Computed values

r²SCAN+D3(BJ) predicts that SiC (P63/mmc) has a density of states within about 0.2 eV of the Fermi level of 0.084 states/eV per atom.
PBE predicts that In4Sn (C2/m) (+1.5% biaxial strain in the (001) plane) has a density of states within about 0.2 eV of the Fermi level of 0.478 states/eV per atom and a mean in-plane stress, positive in tension of 1.025 GPa.
rev-vdW-DF2 predicts that OsRuB4 (Pmm2) (biaxial ε_∥ = -1%, (001) plane) has a density of states within about 0.2 eV of the Fermi level of 0.214 states/eV per atom.
r²SCAN predicts that EuTlSSe (R3m) (same cell size and shape as YbTlSSe) (remark: doubtful) has a density of states within about 0.2 eV of the Fermi level of 0.768 states/eV per atom and a spin polarisation near the Fermi level of 54.84 %.
PBEsol gives Ti4CN (I-4m2) (biaxial ε_∥ = -0.5%, (001) plane) a density of states within about 0.2 eV of the Fermi level of 0.512 states/eV per atom, an energy relative to the unstrained cell of 0.966 meV/atom and a mean in-plane stress, positive in tension of -2.418 GPa.
LDA predicts that PdNiTe4 (P2/m) has a density of states within about 0.2 eV of the Fermi level of 0.488 states/eV per atom.
PBE predicts that CoCu (P-6m2) (under biaxial strain of +1.6% in the (10-10) plane, other dimensions fixed) has a density of states within about 0.2 eV of the Fermi level of 0.971 states/eV per atom, a mean Fermi velocity of 3.315 10⁵ m/s, a spin polarisation near the Fermi level of -65.49 %, a largest spin moment on one atom of 1.639 μB, an energy relative to the unstrained cell of 6.215 meV/atom and a mean in-plane stress, positive in tension of 5.441 GPa.
LDA gives Zr4Al3 (P6/mmm) (biaxial ε_∥ = +2.4%, (0001) plane) a density of states within about 0.2 eV of the Fermi level of 0.513 states/eV per atom.
optB88-vdW predicts that NbTiSiGe (Pmmm) has a density of states within about 0.2 eV of the Fermi level of 0.605 states/eV per atom and a mean Fermi velocity of 4.697 10⁵ m/s.
PBE predicts that B2 TiPt (Pm-3m) (at 9 GPa) has a density of states within about 0.2 eV of the Fermi level of 1.380 states/eV per atom and a mean Fermi velocity of 4.017 10⁵ m/s.
r²SCAN+rVV10 gives VSnSe4 (P-3m1) (remark: doubtful: the average over energy may be far from the value at the Fermi level itself, and can even change the other way) a density of states within about 0.2 eV of the Fermi level of 0.439 states/eV per atom.
PBE predicts that LiO (P42/mmc) has a density of states within about 0.2 eV of the Fermi level of 0.383 states/eV per atom and a mean Fermi velocity of 4.333 10⁵ m/s.